Calculated properties

Zr₂HfNbSi₄Bi₄ (I4mm, #107) was studied in PBEsol+DMFT, where its largest paramagnetic-state d-shell local moment at long times equals 0.054 μ_B, its largest instantaneous d-electron local moment equals 1.748 μ_B and its m*/m_band equals 1.023.
Within PBEsol+DMFT, a neutral Fe vacancy (site 1 of 2) in LaFe (P63/mmc) (32-atom cell) is found to have a largest paramagnetic-state d-shell local moment at long times of 1.132 μ_B and a largest instantaneous d-electron local moment of 2.091 μ_B.
Within PBEsol+DMFT, Zn incorporated on the Mg sublattice in MgMnAu₂ (P4/mmm, #123) (1 in 8) is found to have a largest paramagnetic-state d-shell local moment at long times of 3.772 μ_B and a largest instantaneous d-electron local moment of 3.861 μ_B.
Within PBEsol+DMFT, VNbMo₂O₁₀ (P4mm, #99) is found to have a largest paramagnetic-state d-shell local moment at long times of 0.637 μ_B and a largest instantaneous d-electron local moment of 1.594 μ_B.
The (100) surface of Cr4Fe5 (I4/mmm) (8.3 Å film) was studied in PBEsol+DMFT, where its largest paramagnetic-state d-shell local moment at long times equals 4.139 μ_B and its largest instantaneous d-electron local moment equals 4.271 μ_B.
The (11-20) surface of Ti2V2CN3 (R-3m) (4.4 Å film) was studied in PBEsol+DMFT, where its largest paramagnetic-state d-shell local moment at long times equals 0.303 μ_B, its largest instantaneous d-electron local moment equals 1.755 μ_B and its m*/m_band equals 1.293.
Mg₂Sc₂Co (110) (I4/mmm, #139) (8.8 Å film) was studied in PBEsol+DMFT, where its largest paramagnetic-state d-shell local moment at long times equals 0.228 μ_B, its largest instantaneous d-electron local moment equals 1.457 μ_B and its m*/m_band equals 1.130.
Within PBEsol+DMFT, the (110) surface of Mn2FeSn (F-43m) (6.3 Å film) is found to have a largest paramagnetic-state d-shell local moment at long times of 3.731 μ_B and a largest instantaneous d-electron local moment of 3.842 μ_B.
Within PBEsol+DMFT, PdPtSi (P4/nmm) is found to have a largest paramagnetic-state d-shell local moment at long times of 0.009 μ_B, a largest instantaneous d-electron local moment of 0.714 μ_B and a m*/m_band of 1.013.
MnAu14Ge (Amm2) was studied in PBEsol+DMFT, where its largest paramagnetic-state d-shell local moment at long times equals 3.920 μ_B and its largest instantaneous d-electron local moment equals 4.004 μ_B.
Within PBEsol+DMFT, Ni incorporated on the Cu sublattice in CuSiO₃ (P2₁/m, #11) (1 in 6) (remark: not the ground state) is found to have a largest paramagnetic-state d-shell local moment at long times of 1.836 μ_B and a largest instantaneous d-electron local moment of 1.878 μ_B.
Within PBEsol+DMFT, neutral antisite Fe on the Y sublattice in Y₂FeC₄ (Ibam, #72) (28-atom cell) is found to have a largest paramagnetic-state d-shell local moment at long times of 2.249 μ_B and a largest instantaneous d-electron local moment of 2.600 μ_B.
Cr₂As (P4/nmm, #129) was studied in PBEsol+DMFT, where its largest paramagnetic-state d-shell local moment at long times equals 1.232 μ_B, its largest instantaneous d-electron local moment equals 2.377 μ_B and its m*/m_band equals 2.243.
Within PBEsol+DMFT, a neutral O interstitial defect in Sc₁₂TiIn₃ (P4/mmm, #123) (32-atom cell) is found to have a largest paramagnetic-state d-shell local moment at long times of 0.513 μ_B and a largest instantaneous d-electron local moment of 1.771 μ_B.
A neutral O monovacancy in haydeeite (MgH₆Cu₃O₆Cl₂) (36-atom cell) was studied in PBEsol+DMFT, where its largest paramagnetic-state d-shell local moment at long times equals 0.930 μ_B and its largest instantaneous d-electron local moment equals 0.972 μ_B.
FeRu₃Ga₂ (Amm2, #38) was studied in PBEsol+DMFT, where its largest paramagnetic-state d-shell local moment at long times equals 2.329 μ_B and its largest instantaneous d-electron local moment equals 2.645 μ_B.
Zn incorporated on the Fe sublattice (next to 4 Fe and 4 Sn) in Fe₃Sn (Fm3̄m, #225) (8.33% Zn) was studied in PBEsol+DMFT, where its largest paramagnetic-state d-shell local moment at long times equals 2.397 μ_B and its largest instantaneous d-electron local moment equals 2.631 μ_B.
A neutral C monovacancy in Hf₄Cr₂CN₅ (P3̄m1, #164) (48-atom cell) was studied in PBEsol+DMFT, where its largest paramagnetic-state d-shell local moment at long times equals 2.806 μ_B and its largest instantaneous d-electron local moment equals 3.073 μ_B.
VP₄ (C2/m, #12) was studied in PBEsol+DMFT, where its largest paramagnetic-state d-shell local moment at long times equals 0.478 μ_B, its largest instantaneous d-electron local moment equals 1.899 μ_B and its m*/m_band equals 1.470.
Within PBEsol+DMFT, VTe₃ (P2₁/m, #11) is found to have a largest paramagnetic-state d-shell local moment at long times of 0.854 μ_B, a largest instantaneous d-electron local moment of 2.063 μ_B and a m*/m_band of 1.951.
CuAgBiO₄ (P1̄, #2) was studied in PBEsol+DMFT, where its largest paramagnetic-state d-shell local moment at long times equals 0.573 μ_B and its largest instantaneous d-electron local moment equals 0.843 μ_B.
Within PBEsol+DMFT, Li incorporated on the Cu sublattice in SrCu₂O₃ (Cmmm, #65) (1 in 12) is found to have a largest paramagnetic-state d-shell local moment at long times of 0.704 μ_B and a largest instantaneous d-electron local moment of 0.915 μ_B.
Within PBEsol+DMFT, a neutral S monovacancy (next to 2 Nb and 1 V) in NbWV₂S₈ (Pmm2, #25) (24-atom cell) is found to have a largest paramagnetic-state d-shell local moment at long times of 0.390 μ_B and a largest instantaneous d-electron local moment of 1.846 μ_B.
Within PBEsol+DMFT, MnSe₂O₅ (C2/c, #15) is found to have a largest paramagnetic-state d-shell local moment at long times of 4.859 μ_B and a largest instantaneous d-electron local moment of 4.873 μ_B.
Zr₂Co₂Al (100) (Immm, #71) (6.0 Å film) was studied in PBEsol+DMFT, where its largest paramagnetic-state d-shell local moment at long times equals 0.146 μ_B, its largest instantaneous d-electron local moment equals 1.441 μ_B and its m*/m_band equals 1.147.
Within PBEsol+DMFT, Bi incorporated on the Mo sublattice (site 1 of 2) in Mo₂VSnS₈ (P3m1, #156) (1 in 6) is found to have a largest paramagnetic-state d-shell local moment at long times of 0.624 μ_B and a largest instantaneous d-electron local moment of 1.854 μ_B.
Within PBEsol+DMFT, a neutral C interstitial defect in ZrCo₄Pd (F4̄3m, #216) (24-atom cell) is found to have a largest paramagnetic-state d-shell local moment at long times of 0.772 μ_B and a largest instantaneous d-electron local moment of 1.595 μ_B.
TaWMoP₃ (P6̄m2, #187) was studied in PBEsol+DMFT, where its largest paramagnetic-state d-shell local moment at long times equals 0.098 μ_B and its largest instantaneous d-electron local moment equals 1.729 μ_B.
Within PBEsol+DMFT, Mo incorporated on the Fe sublattice (next to 4 Al and 10 Fe) in Fe₃Al (P4/mmm, #123) (1 in 24) is found to have a largest paramagnetic-state d-shell local moment at long times of 1.979 μ_B and a largest instantaneous d-electron local moment of 2.401 μ_B.
CaMnRuSi₂ (I4̄m2, #119) was studied in PBEsol+DMFT, where its largest paramagnetic-state d-shell local moment at long times equals 2.559 μ_B and its largest instantaneous d-electron local moment equals 2.960 μ_B.
Within PBEsol+DMFT, Fe₅Pt₄Pd (P2/m, #10) is found to have a largest paramagnetic-state d-shell local moment at long times of 2.746 μ_B and a largest instantaneous d-electron local moment of 2.916 μ_B.
Within PBEsol+DMFT, Ni substituting for Mg in MgCN2 (R-3m) (1 in 16) is found to have a largest paramagnetic-state d-shell local moment at long times of 1.811 μ_B and a largest instantaneous d-electron local moment of 1.866 μ_B.